Computed values

Q: What does DFT-r2SCAN give for Y2ScPt3Si4 in P-4m2?
A: The Im ε_inter at ħω = 0.5 eV is 56, the Im ε_inter at ħω = 0.75 eV is 30, the Im ε_inter at ħω = 1 eV is 21, the Im ε_inter at ħω = 1.25 eV is 19, the Im ε_inter at ħω = 1.5 eV is 19 and the Im ε_inter at ħω = 2 eV is 18.

Task: estimate the DFT-r2SCAN result for cubic Ag6Ba12In in Im-3.
Answer: Ag–Ag nearest-neighbor distance 2.82 Å, NN Ba–Ag separation 3.34 Å and NN Ba–In separation 4.07 Å

Q: What does r2SCAN+rVV10 shifted to the HSE06 gap give for K3PuBr7 in Cm?
A: The direct absorption onset at α = 10 μm⁻¹ is 1.26 eV and the maximum theoretical PV efficiency for a 0.5-micrometer-thick absorber (direct absorption only) is 23.7 %.

Task: estimate the DFT-r2SCAN result for Rb2Pb(OH)6 in R-3.
Answer: heat of formation -1.3 eV/atom

Task: estimate the DFT-r2SCAN result for tetragonal CuInPt6 in P4/mmm.
Answer: average QTAIM atomic volume of Pt 16.7 Å³, average QTAIM atomic volume of Cu 10.0 Å³ and average QTAIM atomic volume of In 12.5 Å³

Task: estimate the r2SCAN+U result for monoclinic Ge2MnO6 in C2/c.
Answer: Néel temperature TN 17 K, magnetic ordering temperature in the mean-field approximation 34 K, Curie-Weiss temperature θCW -2.9 K, spin wave (SW) bandwidth WSW 8.4 meV, maximum magnon propagation speed 1.9 km s⁻¹ and minimum spin-wave velocity 0.85 km s⁻¹

Task: estimate the DFT-r2SCAN result for Pd8In2Ga in Immm.
Answer: size of the Ga NMR quadrupolar coupling CQ 23.8 MHz and position of the highest-frequency peak in the gallium NQR spectrum 12.2 MHz

Task: estimate the DFT-r2SCAN result for SrNi2Si in Pmmn.
Answer: Im ε_inter at ħω = 0.5 eV 7.1, Im ε_inter at ħω = 0.75 eV 12, Im ε_inter at ħω = 1 eV 23, Im ε_inter at ħω = 1.25 eV 29, Im ε_inter at ħω = 1.5 eV 18 and Im ε_inter at ħω = 2 eV 15

Q: What does DFT-r2SCAN give for Hf3Zr2Fe2 in C2/m?
A: The elastic constant C46 is 7.6 GPa.

Task: estimate the DFT-r2SCAN result for rhombohedral Ag2SrZn9 in R-3m.
Answer: real part of the dielectric function at 633 nm -7.1 and optical dielectric constant (imaginary part, 633 nm) 30

Task: estimate the DFT-r2SCAN result for ZnSn4 in I4/mmm.
Answer: heat of formation 0.2 eV/atom

Task: estimate the r2SCAN+rVV10 result for triclinic C12H14N2O6P2Zn in P-1.
Answer: mh* (12° from a) 2.8 m0 and m* of holes at 13° from the c-axis 5.8 m0

Q: What does DFT-HSE06 give for rorisite (CaClF) in P4/nmm?
A: The calculated VBM–CBM gap is 7.3 eV.

Task: estimate the DFT-r2SCAN result for orthorhombic CaSn5 in Immm.
Answer: density of electronic states at εF 0.41 per eV per atom

Q: What does DFT-r2SCAN give for FeIr3Al2 in P4/mmm (remark: metallic, and in good metals electrons carry most of the heat)?
A: The B/G ratio is 2.01, the speed of longitudinal sound waves is 5.45 km s⁻¹, the transverse speed of sound is 2.98 km s⁻¹, the average sound speed v_avg is 3.32 km s⁻¹, the Debye temperature θD is 416 K and the minimum lattice thermal conductivity is 1.1 W m-1 K-1.

Q: What does r2SCAN+rVV10 give for monoclinic Br8Ge3In2 in C2/m?
A: The NN Ge–Br separation is 2.67 Å and the NN In–Br separation is 3.21 Å.